Q: What does HSE06+rVV10 on r2SCAN+rVV10 geometries give for one Sb atom on free-standing monolayer 1H-MoSe2 with O in place of one Se of the upper face (remark: not checked against measurements; assumes that the spin changes freely)?
A: The penetration barrier from above, relative to the landing site is 3.99 eV and the Ea for penetration of the sheet from below, from the landing site is 3.82 eV.

Task: estimate the RPBE on r2SCAN+rVV10 geometries result for a lone Ti atom on free-standing graphene with a single C vacancy, strained by +6% biaxially (remark: not checked against measurements; leaving the opening costs more).
Answer: barrier to cross the sheet from its landing position 2.05 eV

Task: estimate the RPBE on r2SCAN+rVV10 geometries result for one Ru atom on free-standing monolayer 1H-MoS2 with two S vacancies, one in each face and as close as they can be, at 6% biaxial tension (remark: not checked against measurements; assumes that the spin changes freely; leaving the opening costs more).
Answer: barrier to cross the sheet from its landing position 0.54 eV and activation energy for penetration of the sheet from its lowest-energy site 0.76 eV

Q: What does HSE06+rVV10 on r2SCAN+rVV10 geometries give for one Mo atom on free-standing monolayer 1H-MoS2 with one S vacancy in the upper face (remark: not checked against measurements; from below, a trap on the path costs more to leave; assumes that the spin changes freely)?
A: The penetration barrier from above, relative to the landing site is 3.64 eV and the Ea for penetration of the sheet from below, from the landing site is 1.68 eV.

Task: estimate the r2SCAN+rVV10 result for Cr adatom on free-standing 1L 1H-MoTe₂ with one top-face Te atom exchanged for O (remark: not checked against measurements; a trap on the path costs more to leave; assumes that the spin changes freely).
Answer: penetration barrier from above, relative to the landing site 1.35 eV and Ea for penetration of the sheet from below, from the landing site 0.89 eV

Q: What does r2SCAN+rVV10 give for single Zn atom on free-standing graphene with a six-atom vacancy (one ring removed) whose 6 edge atoms are each terminated by one F (remark: not checked against measurements; a trap on the path costs more to leave)?
A: The barrier to cross the sheet from its landing position is 2.90 eV.

Task: estimate the RPBE on r2SCAN+rVV10 geometries result for individual Sr atom on a substrate-free, vacancy-free h-BN single layer (remark: not checked against measurements).
Answer: barrier to cross the sheet from its landing position 8.75 eV

Q: What does r2SCAN+rVV10 give for one Ir atom on free-standing monolayer 1H-MoS2 with one S vacancy in the upper face, at 6% biaxial tension (remark: not checked against measurements)?
A: The penetration barrier from above, relative to the landing site is 1.10 eV and the Ea for penetration of the sheet from below, from the landing site is 0.80 eV.